With HSE, we obtain for CoNi [No. 62] (remark: doubtful: the cell isn't fully relaxed) a magnetic moment of 1.39 μB per atom. Experimentally, CoNi (Fm-3m) has a saturation moment per atom of 1.2 μB (extrapolated to 0 K and infinite field, magnetic induction).
Calculations on Mn₂RuZnC [No. 123] with GGA-PBEsol (remark: not the ground state) yield a formation energy of 0.00 eV per atom.
Calculations on Ba₂Au₂AsSb [No. 187] with LDA (remark: doubtful: it includes the strain energy of another functional's geometry) yield a formation energy of -0.94 eV per atom.
Calculations on Mg₄Pt₂GaGe [No. 187] with GGA-PBEsol (remark: doubtful: two programs disagree under PBEsol) yield a refractive index at 193 nm of 1.222.
Calculations on MoCo₅ [No. 65] (on the lattice of FeCo5) with HSE yield a magnetic moment of 1.67 μB per atom.
Calculations on ZnSnCl6 [R-3] (-1.5% biaxial strain in the (0001) plane) with HSE yield a strain normal to the (0001) plane of 0.971 %.
With r²SCAN, we obtain for Pb2NbO4 [I4/mmm] (remark: doubtful) a volume of 15.1 Å³ per atom.
With TM, we obtain for In₄Ga₂P₅As [No. 156] an electron effective mass of 0.06 electron masses.